First-principles data

Q: What does rev-vdW-DF2 give for SnGeSSe [P21/m]?
A: The theoretical minimum direct energy gap is 0.922 eV.

Q: What does HSE06+D3 give for Bi$_3$SbSe$_2$Te$_4$ [Pm, No. 6] (under biaxial strain of -2% in the (010) plane)?
A: The theoretical minimum direct energy gap is 0.396 eV.

Task: estimate the HSE06 result for ordered Ba$_{2.5}$Sr$_{0.5}$Ti$_2$O$_7$ [Amm2, No. 38] (at 4.5 GPa).
Answer: theoretical minimum direct energy gap 3.448 eV

Task: estimate the MN15 result for LiS [P6$_3$/mmc, No. 194] (under biaxial strain of +4.5% in the (0001) plane).
Answer: theoretical minimum direct energy gap 4.697 eV

Task: estimate the PBEsol+D3(BJ) result for F [Fmmm, No. 69] (at 6 GPa).
Answer: theoretical minimum direct energy gap 2.102 eV

Task: estimate the BEEF-vdW result for corundum-type In$_2$S$_3$ (strained +3.6% in shear between [11-20] and [1-100]).
Answer: theoretical minimum direct energy gap 0.756 eV
In the lab, unstrained In2S3 (β, tetragonal, spinel type, I41/amd) shows a smallest direct gap of 2.03 eV.

Task: estimate the HSE06 result for Bi$_3$LiO$_8$ [C2/m, No. 12] (remark: doubtful).
Answer: theoretical minimum direct energy gap 0.988 eV

Q: What does B3LYP give for As$_4$Te$_5$ [P2$_1$/m, No. 11] (at 0.5 GPa)?
A: The theoretical minimum direct energy gap is 1.849 eV.

Q: What does MGGAC give for Kr [Im-3m, No. 229] (at 4 GPa)?
A: The theoretical minimum direct energy gap is 9.584 eV.
In the lab, Kr (solid, Fm-3m) at ambient pressure shows a band gap of 11.6 eV (single crystal).

Q: What does PBEsol give for Sr2Ti3O8 [C2/m]?
A: The theoretical minimum direct energy gap is 2.973 eV.

Task: estimate the HSE06 result for chalcopyrite CuAlS2 [I-42d].
Answer: theoretical minimum direct energy gap 3.200 eV and hole effective mass m$_h$* harmonically averaged over directions 0.789 m0
When CuAlS2 (I-42d) is measured, the band gap is 3.5 eV (chalcopyrite, direct) and the hole mass is 1.1 m_e (single crystal, heavy holes, topmost valence band V1, from exciton translation mass 1.0-1.3, exciton reflectivity analysis).

Q: What does HSE06+D3 give for SOCl$_2$ [P2$_1$/c, No. 14] (at 4 GPa)?
A: The theoretical minimum direct energy gap is 4.979 eV.